{"compound": "ordered BaHf0.25Ti0.25Zr0.5O3", "space_group": "I4/mmm", "method": "DFT (r2SCAN)", "mixing energy relative to Ba2HfZrO6 and Ba2TiZrO6 in the P4/mmm structure [meV/atom]": -0.004}